When BH/Ni(111) is calculated with RPBE//rev-vdW-DF2 (remark: the same calculation in rev-vdW-DF2 missed its lab check), the formation energy (against BH3(g) and H2(g)) is -1.13 eV.

When one Sc atom on suspended single-layer h-BN with a 21.8° tilt GB made of 5-7 rings, B-B bonded (relaxed adsorption configuration, approached from below) is calculated with r2SCAN+rVV10, the Bader charge of Sc is 0.97 e, the Hirshfeld moment of Sc is 0.89 μB, the net spin moment is 1 μB, the shortest Sc-B distance is 2.24 Å and the shortest Sc-N distance is 2.46 Å.

We ran transition-state theory on rev-vdW-DF2//r2SCAN+rVV10 on the reaction [C2H3O2]* + Ta(NMe2)5 → NMe2* + [C2H3O2]Ta(NMe2)4 (Ta(NMe2)5 = pentakis(dimethylamido)tantalum) at a full inhibitor layer of acetic acid (bound by AcOH + OH* → C2H3O2* + H2O; 0.7 per nm²) on SiOCH model surface of methylated a-SiO2 (2.8 Si-CH3/nm², 1.4 OH/nm²) (surface cell area 1.45 nm², p = 10 Pa) (remark: not checked against measurements; one patch of a glass that a learned potential made; the slab may have a lower form; with estimated vibrations) and found that its log10 of the net rate per site in s⁻¹, ignoring competing reactions (150 °C) is -21.4, its log10 of the net rate per site in s⁻¹, ignoring competing reactions (250 °C) is -17.7 and its log10 of the net rate per site in s⁻¹, ignoring competing reactions (350 °C) is -15.1.

We ran rev-vdW-DF2 on an adlayer of atomic Al on Al/Co-terminated CoAl(110) (0.91 nm² cell) (remark: not checked against measurements) and found that its mean formation energy per adsorbate (14.3 per nm², against Al(s)) is -0.50 eV and its mean formation energy per adsorbate (15.4 per nm², against Al(s)) is -0.44 eV.

We ran HSE06 (relaxed in HSE06) on self-trapped holes (a peroxide at charge +2) in amorphous In2O3 (on atoms within a few Å of an O site at the top of the valence band, originally bonded to In at 2.03 Å, In at 2.07 Å, In at 2.07 Å) (remark: a learned potential made the glass; not checked against measurements, and a related check on crystals missed; one site in one model) and found that its effective correlation energy U is -0.89 eV.

We ran RPBE on a single Cu adatom at an A-type step on Cu(111) with Sn in every other edge site (remark: the adatom is metastable, as it's lower once it enters or rearranges the surface; the added element's arrangement is assumed) and found that its energy at the step's foot relative to the terrace is -0.498 eV.

When an O atom (bonded to 1 In and 2 Ga; 3.11 Å from the defect) at an O vacancy holding one H (charge +1; as H on metal; the missing O was bonded to 1 In, 1 Ga and 2 Zn; nearest metals Zn at 2.0 Å, Zn at 2.0 Å, In at 2.5 Å, Ga at 2.9 Å and Ga at 3.2 Å) in amorphous In-Ga-Zn-O (In:Ga:Zn = 3:1:2) is calculated with HSE06 on r2SCAN geometries (remark: such values missed their lab check; a learned potential made the glass), the quadrupole coupling C_Q of ¹⁷O is 5.50 MHz.

We ran RPBE on Nb at the Σ11 (113)[1-10] symmetric tilt grain boundary in bcc Mo (one solute atom per 0.99 nm²) (remark: only its sign in r2SCAN was checked against measurements) and found that its Rice-Wang change in the work of separation per solute atom (negative if embrittling) (solute at its most stable site on either fracture surface) is 0.42 eV.